Computed values

With optB88-vdW//rev-vdW-DF2, we obtain for the reaction Pt(CH3)(cod)* → Pt(CH3)* + cod* on Pt(111) (cod: 1,5-cyclooctadiene) (remark: the same calculation in rev-vdW-DF2 missed its lab check) an activation energy (Ea) relative to the adsorbed reactant state of 0.71 eV.

Calculations on the reaction AlH3(N(CH3)3)* → AlH3* + N(CH3)3* on Al/Ir-terminated IrAl(110) precovered with 2.9 PF3 per nm² (1.02 nm² of surface per periodic cell) with optB88-vdW//rev-vdW-DF2 (remark: the same calculation in rev-vdW-DF2 missed its lab check on clean surfaces' barriers; a bond is so stretched that an adsorbate may be little more than its pieces; it may split as it lands; only an estimate, as no saddle converged) yield an activation energy (Ea) relative to the adsorbed reactant state of 0.90 eV.

Calculations on the elementary step *HCOOH → *COOH + *H on Ru(0001) in the presence of 1.9 adsorbed MeCp per nm² (1.59 nm² of surface per periodic cell) with r2SCAN+rVV10//rev-vdW-DF2 (remark: the same calculation in rev-vdW-DF2 missed its lab check on clean surfaces' barriers) yield an activation energy (Ea) relative to the adsorbed reactant state of 0.06 eV and a reverse reaction barrier with respect to separately adsorbed products of 1.19 eV.

Calculations on the reaction Ni(acac)2* → Ni(acac)* + acac* on Ni/Si-terminated NiSi(111) precovered with 3.9 CH3 per nm² (1.54 nm² cell, acac: acetylacetonate) with RPBE//rev-vdW-DF2 (remark: the path may rise further; a lower path may have been missed; only an estimate, as no saddle converged; DFT didn't follow the whole path; the reactant is unbound in this method, so this means little) yield an activation energy (Ea) relative to the adsorbed reactant state of 0.37 eV.

Calculations on the elementary step NbF5* → NbF4* + F* on the Si termination of NbSi2(10-12) at 7.8 nm⁻² Cl precoverage (1.53 nm² of surface per periodic cell) with optB88-vdW//rev-vdW-DF2 (remark: the same calculation in rev-vdW-DF2 missed its lab check on clean surfaces' barriers; the surface itself rearranges; the layer rearranges into a lower form than its reference; the layer has a lower arrangement that the search missed; counts from the reactant's rearranged layer) yield an activation energy (Ea) relative to the adsorbed reactant state of 0.57 eV.

With optB88-vdW//rev-vdW-DF2, we obtain for the reaction Al(dmap)(CH3)2* → Al(dmap)(CH3)* + CH3* on Al-terminated Ni2Al3(10-11) (dmap: 1-dimethylamino-2-propoxide) (remark: the same calculation in rev-vdW-DF2 missed its lab check; the saddle has no imaginary mode on a rigid slab) an activation energy (Ea) relative to the adsorbed reactant state of 0.37 eV and a TS energy vs. gas-phase reactant of -1.31 eV.

With r2SCAN+rVV10//rev-vdW-DF2, we obtain for Cl loss from adsorbed RhCl3 to give RhCl2* and Cl* on the Al/Rh termination of RhAl(110) after preadsorption of 4.9 C2H5/nm² (1.01 nm² of surface per periodic cell) (remark: the same calculation in rev-vdW-DF2 missed its lab check on clean surfaces' barriers; the layer rearranges into a higher form than its reference, and a lower one may exist; further bonds break past the saddle) an activation energy (Ea) relative to the adsorbed reactant state of 0.14 eV, a TS energy vs. gas-phase reactant of -3.43 eV and a transition-state destabilisation relative to the clean surface, both energies referenced to the gas (positive = less stable) of 1.31 eV.

With rev-vdW-DF2, we obtain for W(CH3)6* splitting into W(CH3)5* and CH3* on the (112) facet of tetragonal WSi2, Si-terminated, with 3.2 N(CH3)2 per nm² preadsorbed (1.24 nm² of surface per periodic cell) (remark: this method missed its lab check on clean surfaces' barriers) an activation energy (Ea) relative to the adsorbed reactant state of 0.39 eV, a TS energy vs. gas-phase reactant of -0.21 eV and a transition-state destabilisation relative to the clean surface, both energies referenced to the gas (positive = less stable) of 0.27 eV.

With RPBE//rev-vdW-DF2, we obtain for the elementary step Mo(NH3)(PF3)4* → Mo(NH2)(PF3)4* + H* on β-Mo2N(001) (Mo/N termination) an activation energy (Ea) relative to the adsorbed reactant state of 1.04 eV.

With optB88-vdW//rev-vdW-DF2, we obtain for the reaction NiCp(NO)* → Ni(cyclo[CCHCHCHCH])(NO)* + H* on Ni-terminated δ-Ni2Si(100) (axes b < a < c) precovered with 5.7 CH3 per nm² (1.05 nm² cell) (remark: the same calculation in rev-vdW-DF2 missed its lab check on clean surfaces' barriers; the layer rearranges into a higher form than its reference, and a lower one may exist) an activation energy (Ea) relative to the adsorbed reactant state of 1.48 eV and a TS energy vs. gas-phase reactant of -0.25 eV.

With optB88-vdW//rev-vdW-DF2, we obtain for the elementary step Mo(CH2CHCHCH2)3* → Mo(CH2CHCHCH2)2(CH2CHCCH2)* + H* on CH2CHCHCH2-covered Mo(110) with 1.7 preadsorbed CH2CHCHCH2 per nm² (1.75 nm² of surface per periodic cell) (remark: the same calculation in rev-vdW-DF2 missed its lab check on clean surfaces' barriers) an activation energy (Ea) relative to the adsorbed reactant state of 0.74 eV.

With RPBE//rev-vdW-DF2, we obtain for OCFO* dissociation to CFO* + O* at the (111) surface of copper an activation energy (Ea) relative to the adsorbed reactant state of 2.21 eV.

With rev-vdW-DF2, we obtain for the elementary step CH3CH(CH3)OH* → CH3CH(CH3)O* + H* on CH2CHCH2-covered Ir(111) with 2.9 preadsorbed CH2CHCH2 per nm² (1.03 nm² of surface per periodic cell) (remark: this method missed its lab check on clean surfaces' barriers; the layer rearranges into a higher form than its reference, and a lower one may exist) an activation energy (Ea) relative to the adsorbed reactant state of 0.54 eV.

Calculations on the reaction Ru(C6H6)(chd)* → Ru(chd)* + C6H6* on Al-terminated RuAl(100) precovered with 1.2 chd per nm² (1.61 nm² cell, chd: 1,3-cyclohexadiene) with r2SCAN+rVV10//rev-vdW-DF2 (remark: the same calculation in rev-vdW-DF2 missed its lab check on clean surfaces' barriers; DFT didn't follow the whole path) yield an activation energy (Ea) relative to the adsorbed reactant state of 1.54 eV and a TS energy vs. gas-phase reactant of 0.71 eV.

With optB88-vdW//rev-vdW-DF2, we obtain for O2_ads → 2 O_ads on Rh(111) (PF3 precoverage = 3.0 nm⁻²) (1.01 nm² of surface per periodic cell) (remark: the same calculation in rev-vdW-DF2 missed its lab check on clean surfaces' barriers) an activation energy (Ea) relative to the adsorbed reactant state of 0.08 eV, a reverse reaction barrier with respect to separately adsorbed products of 2.69 eV and a transition-state destabilisation relative to the clean surface, both energies referenced to the gas (positive = less stable) of -0.01 eV.

Calculations on the acac* → CH3C(O)CHC(CH2)O* + H* step on an Al-terminated NiAl(100) slab (acac: acetylacetonate) with optB88-vdW//rev-vdW-DF2 (remark: the same calculation in rev-vdW-DF2 missed its lab check) yield an activation energy (Ea) relative to the adsorbed reactant state of 0.78 eV.

Calculations on the surface reaction Ti(CH3CH(CH3)O)(ads) → Ti(ads) + CH3CH(CH3)O(ads) on Ti5Si3(0001), Si/Ti-terminated with optB88-vdW//rev-vdW-DF2 (remark: the same calculation in rev-vdW-DF2 missed its lab check; the program warned about an electronic state) yield an activation energy (Ea) relative to the adsorbed reactant state of 0.69 eV.

Calculations on the reaction SiH2Cl2* → SiHCl2* + H* on Si-terminated C54-TiSi2(111) precovered with 3.9 (Cp) per nm² (1.82 nm² of surface per periodic cell) with optB88-vdW//rev-vdW-DF2 (remark: the same calculation in rev-vdW-DF2 missed its lab check on clean surfaces' barriers; the layer has a lower arrangement that the search missed; the barrier may be too high, as the path starts above the reactants' lowest state; the surface itself rearranges; the layer rearranges into a higher form than its reference, and a lower one may exist; the saddle is mainly another motion than the bond's breaking) yield an activation energy (Ea) relative to the adsorbed reactant state of 0.95 eV and a TS energy vs. gas-phase reactant of 0.47 eV.

With optB88-vdW//rev-vdW-DF2, we obtain for the reaction Ta(NH3)(Cp)* → Ta(NH2)(Cp)* + H* on N-terminated ε-TaN(10-11) (remark: the same calculation in rev-vdW-DF2 missed its lab check; the barrier may be far too high, as the path may not begin at the reactant's lowest pose) an activation energy (Ea) relative to the adsorbed reactant state of 0.75 eV.

With optB88-vdW//rev-vdW-DF2, we obtain for the reaction Al(N(CH3)2)2(Me-amd)* → Al(N(CH3)2)(Me-amd)* + N(CH3)2* on Al/Cu-terminated η2-CuAl(001) (axes b < c < a) (Me-amd: N,N'-dimethylacetamidinate) (remark: the same calculation in rev-vdW-DF2 missed its lab check; the barrier may be too low, as DFT didn't follow the whole path) an activation energy (Ea) relative to the adsorbed reactant state of 0.90 eV and a TS energy vs. gas-phase reactant of -2.28 eV.

With rev-vdW-DF2, we obtain for the reaction CoH(PF3)* → CoH* + PF3* on Co/Si-terminated CoSi2(110) (remark: this method missed its lab check) an activation energy (Ea) relative to the adsorbed reactant state of 0.40 eV.

Calculations on Cl loss from adsorbed SiH3Cl to give SiH3* and Cl* on the Co/Si termination of CoSi(100) after preadsorption of 4.3 PF3/nm² (1.17 nm² of surface per periodic cell) with RPBE//rev-vdW-DF2 (remark: it may split as it lands) yield an activation energy (Ea) relative to the adsorbed reactant state of 1.13 eV.

Calculations on Br loss from adsorbed ScBr3 to give ScBr2* and Br* on the Al/Sc termination of Al3Sc(111) after preadsorption of 3.4 CH3CH(CH2)CH3/nm² (1.16 nm² of surface per periodic cell) with r2SCAN+rVV10//rev-vdW-DF2 (remark: the same calculation in rev-vdW-DF2 missed its lab check on clean surfaces' barriers; the layer rearranges into a higher form than its reference, and a lower one may exist; the barrier may be too high, as the path starts above the reactants' lowest state; the saddle has no imaginary mode on a rigid slab) yield an activation energy (Ea) relative to the adsorbed reactant state of 0.60 eV.

Calculations on the CH3CH2CH2–H bond-breaking step CH3CH2CH3* → CH3CH2CH2* + H* on Al-terminated D023-ZrAl3(110) with r2SCAN+rVV10//rev-vdW-DF2 (remark: the same calculation in rev-vdW-DF2 missed its lab check) yield an activation energy (Ea) relative to the adsorbed reactant state of 1.39 eV and a TS energy vs. gas-phase reactant of 1.10 eV.

With rev-vdW-DF2, we obtain for the reaction Hf(MeCp)* → Hf* + (MeCp)* on Si-terminated HfSi(210) (axes b < c < a) (remark: this method missed its lab check; a much lower path may exist) an activation energy (Ea) relative to the adsorbed reactant state of 2.00 eV.

Calculations on the reaction SiH2I2* → SiHI2* + H* on Si-terminated tetragonal MoSi2(112) precovered with 3.6 (Cp) per nm² (1.65 nm² of surface per periodic cell) with optB88-vdW//rev-vdW-DF2 (remark: the same calculation in rev-vdW-DF2 missed its lab check on clean surfaces' barriers; the layer rearranges into a higher form than its reference, and a lower one may exist; the search may have missed a lower arrangement of the layer; the barrier may be too low, as DFT didn't follow the whole path) yield an activation energy (Ea) relative to the adsorbed reactant state of 1.31 eV, a reverse reaction barrier with respect to separately adsorbed products of 1.11 eV and a TS energy vs. gas-phase reactant of 0.75 eV.

Calculations on cleavage of chlorine from surface-bound SiClI3, with SiI3 and Cl both staying adsorbed, on Mo5Si3(110) terminated by silicon with RPBE//rev-vdW-DF2 yield an activation energy (Ea) relative to the adsorbed reactant state of 0.69 eV and a TS energy vs. gas-phase reactant of 0.05 eV.

With RPBE//rev-vdW-DF2, we obtain for MoOCl3* → MoOCl2* + Cl* on Si-terminated Mo3Si(110) with 17.7 Si/nm² preadsorbed (1.35 nm² of surface per periodic cell) (remark: the surface itself rearranges; an adsorbed state may be short-lived; the layer rearranges into a higher form than its reference, and a lower one may exist; the search may have missed a lower arrangement of the layer; only an estimate, as no saddle converged) an activation energy (Ea) relative to the adsorbed reactant state of 0.18 eV.

Calculations on the reaction Al(CH3)2Cl* → Al(CH3)Cl* + CH3* on Al-terminated γ-TiAl(110) precovered with 6.6 I per nm² (1.37 nm² of surface per periodic cell) with RPBE//rev-vdW-DF2 (remark: the surface itself rearranges; the layer rearranges into a higher form than its reference, and a lower one may exist; an adsorbed state may be short-lived; the saddle has no imaginary mode on a rigid slab; may include a further rebuilding of the surface; the reactant is unbound in this method, so this means little) yield an activation energy (Ea) relative to the adsorbed reactant state of 2.95 eV.

With optB88-vdW//rev-vdW-DF2, we obtain for the reaction CO* → C* + O* on Si-terminated TaSi2(10-12) precovered with 15.7 Si per nm² (1.53 nm² of surface per periodic cell) (remark: the same calculation in rev-vdW-DF2 missed its lab check on clean surfaces' barriers; an adsorbed state may be short-lived; the layer has a lower arrangement that the search missed; the saddle has no imaginary mode on a rigid slab; the surface itself rearranges; the layer is metastable) an activation energy (Ea) relative to the adsorbed reactant state of 0.59 eV.